| Crystal | Space group | Method | Remark | ΔE<sub>mix</sub> vs. Cm Mo<sub>3</sub>S<sub>4</sub>SeTe and Cm Re<sub>3</sub>S<sub>4</sub>SeTe [meV per atom] |
|---|---|---|---|---|
| Re<sub>2</sub>MoS<sub>4</sub>SeTe | Cm | HSE06+D3(BJ) | doubtful: it includes the strain energy of another functional's geometry | -40.42 |